Calculated properties

CaAl2C2 (P-3m1)
functional: the study of doping limits (r²SCAN, against HSE06's band edges)
p-type pinning energy relative to the VBM: -0.04 eV
n-type doping limit below the CBM: -0.88 eV
larger of the n-type and p-type doping limits: -0.04 eV

Lu6Pt7Cu (R-3), (14-50) surface plane
functional: r²SCAN
γ_surf: 1.26 J/m²

(CS2)(S12) (R-3m)
functional: HSE06
calculated min. direct gap: 3.50 eV

ordered Ga0.75Al0.25N (Cmcm), carriers: holes
functional: HSE06 with spin-orbit coupling where it matters, at 300 K
HSE06 hole DOS mass: 2.33 m_e

β-Zn(OH)Cl
functional: r²SCAN
ρ_calc: 3.59 g/cm^3
formation energy with respect to competing phases: -17 meV per atom
cohesive energy Ec: 3.34 eV per atom

Ga4NbO8 (C2/m)
functional: r²SCAN
volume: 11.5 Å^3/atom

Sn3Ge19Si4 (R3)
functional: r²SCAN+rVV10
ρ_calc: 5.07 g/cm^3
formation energy with respect to competing phases: 28 meV per atom
cohesive energy Ec: 4.08 eV per atom

Zn2ZrON2 (P63mc)
functional: r²SCAN
ρ_calc: 5.65 g/cm^3
formation energy with respect to competing phases: 86 meV per atom
cohesive energy Ec: 4.74 eV per atom

ordered Mg0.5Hg0.5O (R-3m)
functional: HSEsol
calculated min. direct gap: 3.64 eV
calculated Eg^SOC: 3.02 eV
ρ_calc: 8.20 g/cm^3
formation energy with respect to competing phases: 10 meV per atom

LiBa7Ca8(O2)16 (P1)
functional: PBE0
remark: the magnetic order is undecided
largest atom-resolved magnetic moment: 0.30 μ_B

Tc3Si (Immm)
functional: r²SCAN
ρ_calc: 9.90 g/cm^3
formation energy with respect to competing phases: 32 meV per atom
cohesive energy Ec: 6.14 eV per atom
N(EF): 0.63 per eV per atom
experiment: Tc3Si (phase not stated): density = 9.822 g/cm³ (X-ray)

alpha-mercury diiodide (P42/nmc)
functional: HSE06+D3
ΔEf: -0.36 eV per atom
experiment: formation enthalpy = -105.4 kJ/mol (α (red, tetragonal), 298.15 K)

TiVC2 (P63/mmc)
functional: r²SCAN
largest atom-resolved magnetic moment: 0.45 μ_B
magnetisation μ0M: 0.19 T
magnitude of the spin polarization at the Fermi level: 37 %
energy gain of the FM state over the most stable alternative spin configuration: 5 meV per magnetic atom

CsSc3O2N2 (P21/m)
functional: r²SCAN+rVV10
ρ_calc: 4.28 g/cm^3
formation energy with respect to competing phases: 32 meV per atom
cohesive energy Ec: 6.17 eV per atom

Ba3Ga3Ge2NbO14 (P321)
functional: GGA-PBEsol
volume: 14.5 Å^3/atom

Ta3C2 (P-3m1)
functional: r²SCAN
ρ_calc: 14.70 g/cm^3
cohesive energy Ec: 8.43 eV per atom
N(EF): 0.473 per eV per atom